First-principles data

| compound | symmetry | case | method | remark | site-projected net spin of p character (PAW sphere) [electrons] |
|---|---|---|---|---|---|
| wurtzite AlN | P6<sub>3</sub>mc, #186 | complex formed by a substitutional carbon impurity at the nitrogen site and a substitutional sulfur impurity at the nitrogen site (C<sub>N</sub>–S<sub>N</sub>), charge +1, spin 1/2, about Cs symmetry, nucleus: N with 4 Al at 1.87 to 1.90 Å, 3.07 Å from the atom with the most spin, mean of 2 alike | hybrid DFT (HSE06) | - | 0.029 |
| corundum (Al<sub>2</sub>O<sub>3</sub>) | - | complex formed by a substitutional lanthanum impurity at the aluminum site and a hydrogen interstitial defect (La<sub>Al</sub>–H<sub>i</sub>), charge 0, spin 1/2, about C1 symmetry, nucleus: O with 4 Al at 1.85 to 1.98 Å and 1 H at 2.08 Å, 2.08 Å from the atom with the most spin | hybrid DFT (HSE06) | this charge is never the stable one | 0.037 |
| HfZrO<sub>4</sub> | Pc, #7 | complex formed by a substitutional aluminum impurity at the zirconium site and a substitutional lanthanum impurity at the zirconium site (Al<sub>Zr</sub>–La<sub>Zr</sub>), polar orthorhombic phase, Hf and Zr in alternate (001) planes, charge -1, spin 1/2, about C1 symmetry, nucleus: O with 1 Al at 1.87 Å, 1 O at 2.09 Å, 1 Hf at 2.12 Å and 1 La at 2.46 Å, 2.09 Å from the atom with the most spin | hybrid DFT (HSE06) | this charge is never the stable one | 0.380 |
| monoclinic ZrO<sub>2</sub> | P2<sub>1</sub>/c, #14 | substitutional gallium impurity at the zirconium site (Ga<sub>Zr</sub>), charge +1, spin 1, about C1 symmetry, nucleus: O with 1 Ga at 1.89 Å and 2 Zr at 2.14 to 2.15 Å, 2.62 Å from the atom with the most spin | hybrid DFT (HSE06) | a lower, rearranged state exists | 0.066 |
| HfO<sub>2</sub> | Pca2<sub>1</sub>, #29 | complex formed by a substitutional strontium impurity at the hafnium site and a substitutional tantalum impurity at the hafnium site (Sr<sub>Hf</sub>–Ta<sub>Hf</sub>), charge 0, spin 1/2, about C1 symmetry, nucleus: O with 1 O at 2.08 Å and 4 Hf at 2.19 to 2.31 Å, 2.08 Å from the atom with the most spin | hybrid DFT (HSE06) | this charge is never the stable one; the electron may be partly the host's own | 0.305 |
| MgO | Fm-3m | B on Mg's site next to Ti on Mg's site, charge -1, spin 1, about Cs symmetry, nucleus: O with 5 Mg at 1.98 to 2.06 Å, 4.7 Å from the atom with the most spin | hybrid DFT (HSE06) | - | 0.004 |
| β-Si<sub>3</sub>N<sub>4</sub> | P6<sub>3</sub>/m, #176 | complex formed by a substitutional aluminum impurity at the silicon site and a substitutional aluminum impurity at the silicon site (Al<sub>Si</sub>–Al<sub>Si</sub>), charge -1, spin 1/2, about Cs symmetry, nucleus: N with 3 Si at 1.74 to 1.75 Å, 2.84 Å from the atom with the most spin, mean of 2 alike | hybrid DFT (HSE06) | - | 0.057 |